Calculated properties

Crystal & System & Functional & Remark & Result \\
\hline
polar orthorhombic (Pca21) Hf0.75Zr0.25O2 with uncompensated vacancies on 3.12% of the O sites & stress-free, one quasi-random Hf24Zr8O62 cell & PBEsol & not checked against measurements & ε$_r$^S (static, mean) 23.4; mean electronic dielectric constant 5.71; ε$_{11}$^S (static, a = long axis) 20.8; low-frequency dielectric constant along [010], clamped cell 25.6; static dielectric tensor component ε$_{33}$ at fixed strain, with 3 along the polar axis c 23.8 \\
anatase polymorph of TiO$_2$ with 2 Ga and 1 Mo incorporated substitutionally at Ti sites for every 8 formula units & lowest arrangement found, stress-free, space group Cm, the ideal anatase cell's axes a ≤ b, single domain at 0 K and fixed strain & PBEsol & the same calculation in r2SCAN+rVV10 missed its lab check & ⟨ε$_s$⟩ 37.5; ε$_s$ along a 43.5; total (electronic + ionic) dielectric constant along b 46.1; total (ionic + electronic) dielectric constant in the c direction 22.8 \\
ZrO$_2$ in the tetragonal P42/nmc structure with Ga replacing 6.25% of the cations, charge-balanced by vacancies on 1.56% of the O sites & clamped to the polar phase's (111) plane at +2% biaxial strain, in its own lowest orientation, one quasi-random Zr30Ga2O63 cell & r²SCAN & the same calculation in r2SCAN+rVV10 missed its lab check; the tetragonal cell is distorted, and is tetragonal only on average; linear only in small fields & ε$_r$^S (static, mean) 43.7; out-of-plane static permittivity at fixed strain, fourfold axis about 55° from the film normal 34.8; lowest principal low-frequency permittivity at constant strain, electronic plus ionic 19.1; intermediate principal static dielectric constant (strain-clamped) 45.3; largest principal static dielectric constant at fixed strain 66.8 \\
B1 MgO with 4 substitutional Be on the Mg sublattice per 16-formula-unit supercell & one quasi-random cell, (001) film at 0% biaxial strain, space group P1, pseudocubic axes a ≤ b, single domain at 0 K and fixed strain & LDA & the same calculation in r2SCAN+rVV10 missed its lab check; r2SCAN+rVV10 misses the rise in permittivity seen in real (Be,Mg)O films & ⟨ε$_s$⟩ 9.80; total (electronic + ionic) out-of-plane dielectric constant 10.0; ε$_s$ along a 9.45; total (electronic + ionic) dielectric constant along b 9.93; total (ionic + electronic) dielectric constant in the c direction 10.0 \\
lanthanum- and silicon-doped Pca2_1 HfO$_2$ with the two dopants on 6.25% and 3.12% of the cation sites respectively and 1.56% of the O sites vacant for charge compensation & stress-free, one quasi-random Hf29La2SiO63 cell & r²SCAN & a more distorted form of the stress-free polar phase is lower & ε$_r$^S (static, mean) 23.1; ε$_{11}$^S (static, a = long axis) 19.6; low-frequency dielectric constant along [010], clamped cell 25.6; static dielectric tensor component ε$_{33}$ at fixed strain, with 3 along the polar axis c 24.2 \\
Zr-substituted perovskite SrTiO$_3$ (1 Zr on Ti sites per 4 formula units) & (111) film at -2% biaxial strain, space group P1, pseudocubic axes a ≤ b ≤ c, single domain at 0 K and fixed strain & PBEsol & the same calculation in r2SCAN+rVV10 missed its lab check; a very soft mode makes the permittivity uncertain normal to the film; for one orientation of the dopants; the cell is polar, so this may be a frozen ferroelectric's response; omits the quantum motion that keeps real SrTiO3 non-polar & ⟨ε$_s$⟩ 238; total (electronic + ionic) out-of-plane dielectric constant 287; ε$_s$ along a 219; total (electronic + ionic) dielectric constant along b 441; total (ionic + electronic) dielectric constant in the c direction 54.8 \\
t-ZrO$_2$ (space group P42/nmc) with 6.25% Y on cation sites, 1.56% compensating V_O and 1.56% uncompensated V_O, each per O site & stress-free, one quasi-random Zr30Y2O62 cell & r2SCAN+rVV10 & this method missed its lab check & ε$_r$^S (static, mean) 38.9; lowest principal low-frequency permittivity at constant strain, electronic plus ionic 21.7; intermediate principal static dielectric constant (strain-clamped) 45.8; largest principal static dielectric constant at fixed strain 49.2 \\
gadolinium- and germanium-doped Pca2_1 ZrO$_2$ with the two dopants on 12.5% and 6.25% of the cation sites respectively and 3.12% of the O sites vacant for charge compensation & stress-free, one quasi-random Zr26Gd4Ge2O62 cell & r2SCAN+rVV10 & the polar phase is strongly distorted & ε$_r$^S (static, mean) 31.5; ε$_{11}$^S (static, a = long axis) 21.7; low-frequency dielectric constant along [010], clamped cell 28.2; static dielectric tensor component ε$_{33}$ at fixed strain, with 3 along the polar axis c 44.7 \\
P21/c Hf$_{0.5}$Zr$_{0.5}$O$_2$ with 6.25% of the cations replaced by Ti & clamped to the polar phase's (001) plane at +2% biaxial strain, in its own lowest orientation, one quasi-random Hf15Zr15Ti2O64 cell & LDA & not checked against measurements & ε$_r$^S (static, mean) 19.3; static permittivity normal to the film at fixed strain, with its long axis in the film's plane and its twofold axis in the film's plane 22.5; mean electronic dielectric constant 5.25; lowest principal low-frequency permittivity at constant strain, electronic plus ionic 15.9; intermediate principal static dielectric constant (strain-clamped) 19.5; largest principal static dielectric constant at fixed strain 22.5 \\
monoclinic (P21/c) HfO2 with La on 6.25% of the cation sites and compensating vacancies on 1.56% of the O sites & clamped to the polar phase's (001) plane at +2% biaxial strain, in its own lowest orientation, one quasi-random Hf30La2O63 cell & r2SCAN+rVV10 & not checked against measurements & ε$_r$^S (static, mean) 18.7; static permittivity normal to the film at fixed strain, with its long axis in the film's plane and its twofold axis in the film's plane 21.9; mean electronic dielectric constant 4.54; lowest principal low-frequency permittivity at constant strain, electronic plus ionic 15.7; intermediate principal static dielectric constant (strain-clamped) 18.4; largest principal static dielectric constant at fixed strain 22.0 \\
rutile TiO2 with 2 Gd for Ti and 1 O vacancy in 16 formula units & lowest arrangement found, stress-free, space group P1, the ideal rutile cell's axes a ≤ b, single domain at 0 K and fixed strain & LDA & the same calculation in r2SCAN+rVV10 missed its lab check; the rutile cell is partly reconstructed; the rutile cell can't hold a distortion that may lower it; the cell is polar, so this may be a frozen ferroelectric's response; undoped rutile TiO2 comes out much too soft & ⟨ε$_s$⟩ 87.8; ε$_s$ along a 61.7; total (electronic + ionic) dielectric constant along b 53.7; total (ionic + electronic) dielectric constant in the c direction 148 \\
polar orthorhombic (Pca21) HfO2 with Y on 6.25% of the cation sites and compensating vacancies on 1.56% of the O sites & (001) film at -1% biaxial strain, one quasi-random Hf30Y2O63 cell & r²SCAN & not checked against measurements & ε$_r$^S (static, mean) 20.8; ε$_⊥$ (static, normal to the film plane, fixed strain) 22.1; mean electronic dielectric constant 4.65; ε$_{11}$^S (static, a = long axis) 18.4; low-frequency dielectric constant along [010], clamped cell 21.9; static dielectric tensor component ε$_{33}$ at fixed strain, with 3 along the polar axis c 22.1 \\
ZrO$_2$ (Pca2₁) doped with Ce at 6.25% of the cation sublattice & (001) film at +3% biaxial strain, one quasi-random Zr30Ce2O64 cell & LDA & not checked against measurements & ε$_r$^S (static, mean) 29.5; ε$_⊥$ (static, normal to the film plane, fixed strain) 30.2; mean electronic dielectric constant 5.67; ε$_{11}$^S (static, a = long axis) 24.3; low-frequency dielectric constant along [010], clamped cell 34.1; static dielectric tensor component ε$_{33}$ at fixed strain, with 3 along the polar axis c 30.2 \\
vacancy-compensated Ba-doped Pca2₁ ZrO$_2$, Ba on 3.12% of cation sites and vacancies on 1.56% of O sites & (111) film at -2% biaxial strain, one quasi-random Zr31BaO63 cell & r²SCAN & not checked against measurements & ε$_r$^S (static, mean) 25.0; ε$_⊥$ (static, normal to the film plane, fixed strain) 26.6; mean electronic dielectric constant 5.02; ε$_{11}$^S (static, a = long axis) 21.4; low-frequency dielectric constant along [010], clamped cell 25.4; static dielectric tensor component ε$_{33}$ at fixed strain, with 3 along the polar axis c 28.3 \\
8-formula-unit CaTiO$_3$ perovskite supercell with 4 La substituted for Ca and 4 Ga for Ti & one quasi-random cell, stress-free, space group P1, pseudocubic axes a ≤ b ≤ c, single domain at 0 K and fixed strain & r2SCAN+rVV10 with PBEsol's Born charges and ε∞ & this method missed its lab check; the perovskite cell's tilts and polarity may come from its cation order; the cell is polar, so this may be a frozen ferroelectric's response; r2SCAN+rVV10 overestimates undoped CaTiO3's permittivity & ⟨ε$_s$⟩ 64.2; ε$_s$ along a 65.8; total (electronic + ionic) dielectric constant along b 85.5; total (ionic + electronic) dielectric constant in the c direction 41.4 \\
monoclinic (P21/c) HfO2 with Al on 12.5% of the cation sites and Nb on 12.5% of the cation sites & stress-free, one quasi-random Hf24Al4Nb4O64 cell & HSE06 & - & ε$_r$^S (static, mean) 18.8; lowest principal low-frequency permittivity at constant strain, electronic plus ionic 15.7; intermediate principal static dielectric constant (strain-clamped) 19.4; largest principal static dielectric constant at fixed strain 21.4 \\